Simulation summary

InN(10-10)/SrTiO<sub>3</sub>(100) interface; r2SCAN+rVV10; separation work: 1.48 J m-2; shortest distance across the interface: 1.95 Å; dipole-induced potential shift at the interface: -0.670 eV
monolayer Sb<sub>2</sub>Te<sub>2</sub>Se stacked on monolayer SnSe<sub>2</sub>; HSE06 with r2SCAN's spin-orbit shift (remark: unreliable, as it has next to no gap); calculated band gap E<sub>g</sub> of SnSe<sub>2</sub>: 1.45 eV; calculated band gap E<sub>g</sub> of Sb<sub>2</sub>Te<sub>2</sub>Se: 0.762 eV
GaP; DFT-HSE06; N<sub>v</sub>*K* (electrons, HSE06): 8; minimum eigenvalue of the electron effective mass tensor at the HSE06 level: 0.35 m_e; HSE06 conduction-band effective mass in the heavy-mass direction: 0.35 m_e; min[E<sub>CB2</sub>(k) − E<sub>CB1</sub>(k)] for k near the CBM (HSE06): 0.29 eV; assured electron complexity factor (HSE06): 8; assured m*<sub>DOS</sub>,e (HSE06): 1.40 m_e
CdZnTe<sub>2</sub>(100) [zincblende (110)]/RuAl<sub>2</sub>(111) interface; r2SCAN+rVV10; separation work: 1.26 J m-2; shortest distance across the interface: 2.48 Å; dipole-induced potential shift at the interface: 0.361 eV
Mg2ZnSe2S (Cmc21); DFT-r2SCAN; bulk modulus: 58 GPa
I-4 ZnGa2Te4(001) on Fd-3m Si(100), fit 2; r2SCAN+rVV10; shortest distance across the interface: 2.39 Å; dipole-induced potential shift at the interface: -0.637 eV
W<sub>5</sub>Si<sub>3</sub>(100)/Mo<sub>5</sub>Si<sub>3</sub>(100) interface, coincidence cell 3; r2SCAN+rVV10; separation work: 5.72 J m-2; shortest distance across the interface: 2.51 Å; junction contact potential: 0.262 eV
P63/mmc Zr3Al3C5(0001) on F-43m BP(111)B; r2SCAN+rVV10 with HSE06 band edges (remark: this method failed a lab check: a barrier's change between two metals on one substrate); E<sub>c</sub> − E<sub>F</sub> at the interface: 0.809 eV; E<sub>F</sub> − E<sub>v</sub> at the interface: 1.14 eV